Computed values

## initially bare GaN(10-10), after replacing 2 N by 3 O at 6.1 places per nm², reaction 2 N(surface) + 3/2 O2(g) → 3 O(surface) + N2(g), simulation cell with a 0.99 nm² cross-section parallel to the surface
rev-vdW-DF2//r2SCAN+rVV10 results
remark: not checked against measurements
average reaction energy from zero to this coverage: -8.19 eV

## hexagonal 4H-SiC(11-20), initially bare, with O adsorbed at 0.9 per nm², reaction 1/2 O2(g) → O(surface), simulation cell with a 1.07 nm² cross-section parallel to the surface
r2SCAN+rVV10 results
remark: this method missed its lab check on metals; a rebuilt layer, which a real surface needn't reach; this coverage is unstable against its neighbours, or a lower structure was missed
average reaction energy from zero to this coverage: -2.87 eV

## initially unpassivated, dimerized germanium (100) in the buckled p(2×2) structure, after adsorbing 1.6 sulfur atoms per nm², reaction H2S(g) → S(surface) + H2(g), simulation cell with a 1.28 nm² cross-section parallel to the surface
RPBE//r2SCAN+rVV10 results
remark: r2SCAN+rVV10 missed its lab check on metals; a rebuilt layer, which a real surface needn't reach
average reaction energy from zero to this coverage: -0.69 eV

## HBr-covered Si(111)-(2×2) adatom–rest-atom reconstruction (3.9 HBr per nm², starting from the bare surface), reaction HBr(g) → HBr(surface, split or whole), simulation cell with a 1.53 nm² cross-section parallel to the surface
r2SCAN+rVV10 results
remark: this method missed its lab check on metals; a rebuilt layer, which a real surface needn't reach
average reaction energy from zero to this coverage: -2.81 eV
mean energy of reaction for raising the coverage from 2.0 per nm² to this value: -2.65 eV

## initially bare Rh(111), after adsorbing 8.0 N per nm², reaction N(g) → N(surface), 0.75 nm² cell
rev-vdW-DF2//r2SCAN+rVV10 results
remark: r2SCAN+rVV10 missed its lab check; r2SCAN+rVV10's magnetism here may be an artefact
average reaction energy from zero to this coverage: -5.16 eV

## initially bare amorphous-phase Al2O3 with 2.7 × 10¹⁴ S atoms/cm² incorporated in place of O, reaction O(surface) + H2S(g) → S(surface) + H2O(g), simulation cell with a 1.11 nm² cross-section parallel to the surface
HSE06//r2SCAN+rVV10 results
remark: not checked against measurements; a rebuilt layer, which a real surface needn't reach; one patch of a glass that a learned potential made
average reaction energy from zero to this coverage: 0.24 eV
mean energy of reaction for raising the coverage from 0.9 per nm² to this value: 0.32 eV